{"compound": "Ni2CuIn", "space_group": "I4/mmm", "system": "(100) surface, 7.7 Å film", "method": "DFT (PBEsol)", "electronic DOS in a window of about ±0.2 eV centered on the Fermi energy [states/eV per atom]": 0.600}
{"compound": "ScZr2Au6", "space_group": "C2/m", "method": "r2SCAN+SOC", "electronic DOS in a window of about ±0.2 eV centered on the Fermi energy [states/eV per atom]": 0.373}